Computed values

When NaPuSnCl6 (P-31c, trigonal) is calculated with r2SCAN+rVV10 shifted to the HSE06 gap, the photon energy hν at the 1 per micron onset of direct absorption is 3.48 eV, the calculated energy difference ΔE (absorption onset minus band gap) is 0.21 eV, the photon energy hν at the 10 per micron onset of direct absorption is 5.35 eV, the 589 nm absorption coefficient due to k-conserving transitions is 0.00 per μm and the ideal solar cell efficiency for a 0.5 μm thick absorber with direct absorption only is 1.0 %. We ran r2SCAN shifted to the HSE06 gap on Ba6Pd5O15 (C2, monoclinic) and found that its photon energy hν at the 1 per micron onset of direct absorption is 2.83 eV, its calculated energy difference ΔE (absorption onset minus band gap) is 0.09 eV, its photon energy hν at the 10 per micron onset of direct absorption is 3.44 eV, its 589 nm absorption coefficient due to k-conserving transitions is 0.00 per μm and its ideal solar cell efficiency for a 0.5 μm thick absorber with direct absorption only is 6.4 %. We ran r2SCAN shifted to the HSE06 gap on GeB4O7 (Pmn21, orthorhombic) and found that its photon energy hν at the 1 per micron onset of direct absorption is 6.26 eV, its calculated energy difference ΔE (absorption onset minus band gap) is 0.65 eV, its photon energy hν at the 10 per micron onset of direct absorption is 6.39 eV, its 589 nm absorption coefficient due to k-conserving transitions is 0.00 per μm and its ideal solar cell efficiency for a 0.5 μm thick absorber with direct absorption only is 0.0 %. We ran r2SCAN shifted to the HSE06 gap on KBa2RhH8 (P-3m1, trigonal) and found that its photon energy hν at the 1 per micron onset of direct absorption is 3.54 eV, its calculated energy difference ΔE (absorption onset minus band gap) is 0.86 eV, its photon energy hν at the 10 per micron onset of direct absorption is 3.63 eV, its 589 nm absorption coefficient due to k-conserving transitions is 0.00 per μm and its ideal solar cell efficiency for a 0.5 μm thick absorber with direct absorption only is 0.8 %. When Be2Am2GeO7 (P-421m, tetragonal) is calculated with r2SCAN shifted to the HSE06 gap, the photon energy hν at the 1 per micron onset of direct absorption is 3.18 eV, the calculated energy difference ΔE (absorption onset minus band gap) is 0.02 eV, the photon energy hν at the 10 per micron onset of direct absorption is 3.24 eV, the 589 nm absorption coefficient due to k-conserving transitions is 0.00 per μm and the ideal solar cell efficiency for a 0.5 μm thick absorber with direct absorption only is 3.0 %. We ran r2SCAN shifted to the HSE06 gap on Rb3B6O10Cl (R3m, rhombohedral) and found that its photon energy hν at the 1 per micron onset of direct absorption is 6.91 eV, its calculated energy difference ΔE (absorption onset minus band gap) is 0.05 eV, its photon energy hν at the 10 per micron onset of direct absorption is 7.95 eV, its 589 nm absorption coefficient due to k-conserving transitions is 0.00 per μm and its ideal solar cell efficiency for a 0.5 μm thick absorber with direct absorption only is 0.0 %. When C12H12CuN10O2 (P21/c, monoclinic) is calculated with r2SCAN+rVV10 shifted to the HSE06 gap, the photon energy hν at the 1 per micron onset of direct absorption is 5.04 eV, the calculated energy difference ΔE (absorption onset minus band gap) is 0.95 eV, the photon energy hν at the 10 per micron onset of direct absorption is 5.97 eV, the 589 nm absorption coefficient due to k-conserving transitions is 0.00 per μm and the ideal solar cell efficiency for a 0.5 μm thick absorber with direct absorption only is 0.0 %. We ran r2SCAN+rVV10 shifted to the HSE06 gap on Tl2AsOF5 (I4mm, tetragonal) and found that its photon energy hν at the 1 per micron onset of direct absorption is 4.55 eV, its calculated energy difference ΔE (absorption onset minus band gap) is 0.00 eV, its photon energy hν at the 10 per micron onset of direct absorption is 4.99 eV, its 589 nm absorption coefficient due to k-conserving transitions is 0.00 per μm and its ideal solar cell efficiency for a 0.5 μm thick absorber with direct absorption only is 0.0 %. We ran r2SCAN+U+rVV10 shifted to the HSE06 gap on PbMnInCl5 (C2/c, monoclinic) and found that its photon energy hν at the 1 per micron onset of direct absorption is 4.20 eV, its calculated energy difference ΔE (absorption onset minus band gap) is 0.12 eV, its photon energy hν at the 10 per micron onset of direct absorption is 4.41 eV, its 589 nm absorption coefficient due to k-conserving transitions is 0.00 per μm and its ideal solar cell efficiency for a 0.5 μm thick absorber with direct absorption only is 0.0 %. We ran r2SCAN+U shifted to the HSE06 gap on Sr2NiF6 (P42/mnm, tetragonal) and found that its photon energy hν at the 1 per micron onset of direct absorption is 7.89 eV, its calculated energy difference ΔE (absorption onset minus band gap) is 1.47 eV, its photon energy hν at the 10 per micron onset of direct absorption is 8.24 eV, its 589 nm absorption coefficient due to k-conserving transitions is 0.00 per μm and its ideal solar cell efficiency for a 0.5 μm thick absorber with direct absorption only is 0.0 %. When Cu(SeO2)2(AsF6)2 (C2, monoclinic) is calculated with r2SCAN shifted to the HSE06 gap, the photon energy hν at the 1 per micron onset of direct absorption is 3.99 eV, the calculated energy difference ΔE (absorption onset minus band gap) is 0.09 eV, the photon energy hν at the 10 per micron onset of direct absorption is 5.35 eV, the 589 nm absorption coefficient due to k-conserving transitions is 0.00 per μm and the ideal solar cell efficiency for a 0.5 μm thick absorber with direct absorption only is 0.0 %. We ran r2SCAN+rVV10 shifted to the HSE06 gap on CsYMgSe3 (P21/m, monoclinic) and found that its photon energy hν at the 1 per micron onset of direct absorption is 3.66 eV, its calculated energy difference ΔE (absorption onset minus band gap) is 0.46 eV, its photon energy hν at the 10 per micron onset of direct absorption is 3.91 eV, its 589 nm absorption coefficient due to k-conserving transitions is 0.00 per μm and its ideal solar cell efficiency for a 0.5 μm thick absorber with direct absorption only is 0.6 %. We ran r2SCAN shifted to the HSE06 gap on Ag2(NO3)Br (Pnma, orthorhombic) and found that its photon energy hν at the 1 per micron onset of direct absorption is 3.58 eV, its calculated energy difference ΔE (absorption onset minus band gap) is 0.46 eV, its photon energy hν at the 10 per micron onset of direct absorption is 3.87 eV, its 589 nm absorption coefficient due to k-conserving transitions is 0.00 per μm and its ideal solar cell efficiency for a 0.5 μm thick absorber with direct absorption only is 0.9 %. When Ba2Ge5N8 (Pmn21, orthorhombic) is calculated with r2SCAN shifted to the HSE06 gap, the photon energy hν at the 1 per micron onset of direct absorption is 3.81 eV, the calculated energy difference ΔE (absorption onset minus band gap) is 0.41 eV, the photon energy hν at the 10 per micron onset of direct absorption is 4.75 eV, the 589 nm absorption coefficient due to k-conserving transitions is 0.00 per μm and the ideal solar cell efficiency for a 0.5 μm thick absorber with direct absorption only is 0.8 %. When TiC2N6H12F6 (C2/m) is calculated with r2SCAN+rVV10 shifted to the HSE06 gap, the photon energy hν at the 1 per micron onset of direct absorption is 4.62 eV, the calculated energy difference ΔE (absorption onset minus band gap) is 0.23 eV, the photon energy hν at the 10 per micron onset of direct absorption is 7.20 eV, the 589 nm absorption coefficient due to k-conserving transitions is 0.00 per μm and the ideal solar cell efficiency for a 0.5 μm thick absorber with direct absorption only is 0.0 %. When NdBrCl2 (P21/m) is calculated with r2SCAN+rVV10 shifted to the HSE06 gap (remark: 4f levels left out), the photon energy hν at the 1 per micron onset of direct absorption is 5.24 eV, the calculated energy difference ΔE (absorption onset minus band gap) is 0.27 eV, the photon energy hν at the 10 per micron onset of direct absorption is 5.63 eV, the 589 nm absorption coefficient due to k-conserving transitions is 0.00 per μm and the ideal solar cell efficiency for a 0.5 μm thick absorber with direct absorption only is 0.0 %. We ran r2SCAN shifted to the HSE06 gap on LiSrAmTeO6 (Pc, monoclinic) and found that its photon energy hν at the 1 per micron onset of direct absorption is 3.32 eV, its calculated energy difference ΔE (absorption onset minus band gap) is 0.16 eV, its photon energy hν at the 10 per micron onset of direct absorption is 3.41 eV, its 589 nm absorption coefficient due to k-conserving transitions is 0.00 per μm and its ideal solar cell efficiency for a 0.5 μm thick absorber with direct absorption only is 1.8 %. When BaBiNbO6 (P-31c, trigonal) is calculated with r2SCAN shifted to the HSE06 gap, the photon energy hν at the 1 per micron onset of direct absorption is 3.05 eV, the calculated energy difference ΔE (absorption onset minus band gap) is 0.20 eV, the photon energy hν at the 10 per micron onset of direct absorption is 3.78 eV, the 589 nm absorption coefficient due to k-conserving transitions is 0.00 per μm and the ideal solar cell efficiency for a 0.5 μm thick absorber with direct absorption only is 4.0 %. We ran r2SCAN+rVV10 shifted to the HSE06 gap on SnS2 (tin(IV) sulfide) (I-42d, tetragonal) and found that its photon energy hν at the 1 per micron onset of direct absorption is 2.87 eV, its calculated energy difference ΔE (absorption onset minus band gap) is 0.08 eV, its photon energy hν at the 10 per micron onset of direct absorption is 3.41 eV, its 589 nm absorption coefficient due to k-conserving transitions is 0.00 per μm and its ideal solar cell efficiency for a 0.5 μm thick absorber with direct absorption only is 6.2 %. When SrSn(SO4)2 (P-3, trigonal) is calculated with r2SCAN shifted to the HSE06 gap, the photon energy hν at the 1 per micron onset of direct absorption is 4.98 eV, the calculated energy difference ΔE (absorption onset minus band gap) is 0.10 eV, the photon energy hν at the 10 per micron onset of direct absorption is 4.99 eV, the 589 nm absorption coefficient due to k-conserving transitions is 0.00 per μm and the ideal solar cell efficiency for a 0.5 μm thick absorber with direct absorption only is 0.0 %. When PbAs2O6 (P63/mcm, hexagonal) is calculated with r2SCAN shifted to the HSE06 gap, the photon energy hν at the 1 per micron onset of direct absorption is 4.33 eV, the calculated energy difference ΔE (absorption onset minus band gap) is 0.37 eV, the photon energy hν at the 10 per micron onset of direct absorption is 5.12 eV, the 589 nm absorption coefficient due to k-conserving transitions is 0.00 per μm and the ideal solar cell efficiency for a 0.5 μm thick absorber with direct absorption only is 0.0 %. We ran r2SCAN+U shifted to the HSE06 gap on Ni2Si(P2O7)2 (C2/c, monoclinic) and found that its photon energy hν at the 1 per micron onset of direct absorption is 5.80 eV, its calculated energy difference ΔE (absorption onset minus band gap) is 0.05 eV, its photon energy hν at the 10 per micron onset of direct absorption is 6.78 eV, its 589 nm absorption coefficient due to k-conserving transitions is 0.00 per μm and its ideal solar cell efficiency for a 0.5 μm thick absorber with direct absorption only is 0.0 %. When CdCoP2O7 (P1) is calculated with r2SCAN+U shifted to the HSE06 gap, the photon energy hν at the 1 per micron onset of direct absorption is 5.47 eV, the calculated energy difference ΔE (absorption onset minus band gap) is 0.69 eV, the photon energy hν at the 10 per micron onset of direct absorption is 6.63 eV, the 589 nm absorption coefficient due to k-conserving transitions is 0.00 per μm and the ideal solar cell efficiency for a 0.5 μm thick absorber with direct absorption only is 0.0 %. When C16H16Se2 (P21/c, monoclinic) is calculated with r2SCAN+rVV10 shifted to the HSE06 gap, the photon energy hν at the 1 per micron onset of direct absorption is 4.23 eV, the calculated energy difference ΔE (absorption onset minus band gap) is 0.02 eV, the photon energy hν at the 10 per micron onset of direct absorption is 4.49 eV, the 589 nm absorption coefficient due to k-conserving transitions is 0.00 per μm and the ideal solar cell efficiency for a 0.5 μm thick absorber with direct absorption only is 0.0 %.